According to HSE06, ScAgSn (P63mc) has a density of states within about 0.4 eV of the Fermi energy of 0.210 states/eV per atom. At the r²SCAN+D3(BJ) level, a neutral S interstitial in PdSnS4 (C2/m) (36-atom cell, from the pure elements) shows a ΔE_f of 1.6 eV. According to r2SCAN, Ba3NiRu2Ir3Sb5As (P1) has a density of states within about 0.4 eV of the Fermi energy of 0.561 states/eV per atom and an excess enthalpy over a mechanical mixture of F222 Ba3NiRu2Ir3As6 and F222 Ba3NiRu2Ir3Sb6 of 4.272 meV per atom. At the r²SCAN+SOC level, Ca2Au2Mg3ZnGa2 (C2) shows an atomic volume of 21 Å^3/atom. At the BEEF-vdW level, CsCuTiSe3 (P2_1/m) shows a median energy of optical excitations of 2.486 eV. According to r2SCAN, Al3In9P2Sb10 (Cm) has an average electron effective mass of 0.04 m_e. According to LDA, Y3Si2 (P4/mbm) has a heat of formation of -0.8 eV atom⁻¹. According to r2SCAN, a (11-20)-oriented slab of CoCuSn4 (about 9 Å thick ({110} on the underlying cubic axes)) has a work function Φ of 4.3 eV. According to HSE06, Cu4TeSeS2 (P1) has a density of states within about 0.4 eV of the Fermi energy of 0.093 states/eV per atom. At the r2SCAN level, a NbMoRuC(11-20) slab (P-6m2) (6.0 Å film) shows a density of states within about 0.2 eV of the Fermi energy of 0.703 states/eV per atom. According to MACE-MPA-0+D3(BJ) (machine-learned potential), a neutral K interstitial (K_i) in KICl2 (C2/c) (32-atom cell, from the pure elements) has a ΔE_f of -3.0 eV. At the MS0 level, a freestanding sheet of PoBiBr (P3m1) (1 layer) (remark: doubtful) shows an electron affinity (EA) of 3.9 eV. At the PBEsol level, a TiMo(010) slab (Pmmn) (11.0 Å film) shows a work function Φ of 3.6 eV. According to rVV10, GeSb4Se4 (P-3m1) has a heat of formation of -0.2 eV atom⁻¹. At the PBEsol+DMFT level, Zr substituting for Sc (next to 1 Co and 7 Ir) in Sc3Ir2Co (P-3m1) (16.7% Zr) shows a max. long-lived d moment (PM state) of 0.565 μ_B and a largest instantaneous d-electron local moment of 1.481 μ_B. According to HSE06, a Pb dopant on a Mn site (Pb_Mn) in Rb2MnF5 (P4/mmm) (1 in 4) has a substitution energy of 4.1 eV. At the PBEsol level, a Zn dopant on an Al site (Zn_Al) (next to 6 Al, 4 Fe and 4 Ni) in Fe2NiAl3 (P4/mmm) (1 in 12) shows a substitution energy of 1.1 eV. According to PBEsol, a TaNi3(0001) slab (R-3m) (6.4 Å film) has a work function Φ of 5.0 eV. According to HISS, a Sc4InC2S(11-20) slab (P-6m2) (8.4 Å film) has a work function Φ of 3.3 eV. According to r2SCAN, a Ba3LaO4(100) slab (I4/mmm) (13.4 Å film) has a work function Φ of 2.5 eV. According to HSE06, a Pb dopant on a Ge site (Pb_Ge) in L12 Ni3Ge (Pm-3m) (1 in 8) has a density of states within about 0.4 eV of the Fermi energy of 0.465 states/eV per atom. According to PBEsol, an AgCu6(100) slab (Immm) (3.9 Å film) has a specific surface energy of 1.8 J/m2. At the vdW-DF2 level, ZrNiGa (P-62m) shows a density of states within about 0.2 eV of the Fermi energy of 0.440 states/eV per atom. At the HSE06 level, a Sn dopant on an Ag site (Sn_Ag) (site 1 of 2) in Ag3PSe4 (Pmn2_1) (1 in 12) shows a substitution energy of 0.7 eV.